formula & space group & functional & remark & magnetic moment per atom [μB/atom] \\
\hline
cadmium sulfate & #82 & r²SCAN & - & 0.0 \\
ScIr4In4 & P-3m1 & r²SCAN & - & 0.0 \\
CsMnO4 & F-43m & r²SCAN+U & - & 0.0 \\
SrCdGeS$_{4}$ & #82 & r²SCAN & - & 0.0 \\
thorium oxysulfide & #129 & r²SCAN+rVV10 & - & 0.0 \\
Ti4Cd5N3 & R-3m & r²SCAN & - & 0.0 \\
La$_{3}$Te$_{2}$I$_{2}$ & #166 & vdW-DF3-opt2 & - & 0.0 \\
ordered MgNiGe$_{0.5}$Si$_{0.5}$ & #129 & r²SCAN & - & 0.0 \\
thorium oxytelluride & #129 & DFT-LDA & - & 0.0 \\
Er$_{2}$Se$_{2}$S & #71 & r²SCAN+rVV10 & 4f moments left out & 0.0 \\
K$_{3}$W$_{2}$Co$_{4}$As$_{6}$ & #119 & r²SCAN & - & 0.0 \\
ThPd$_{2}$Si$_{2}$ & #139 & r²SCAN & - & 0.0 \\
Li6O2Te & Fd-3m & r²SCAN & - & 0.0 \\
AlAc$_{4}$Te$_{3}$ & #221 & r²SCAN+rVV10 & - & 0.0 \\
RaSeS & #123 & r²SCAN+rVV10 & - & 0.0 \\
RbNaMoO$_{4}$ & #82 & r²SCAN & - & 0.0 \\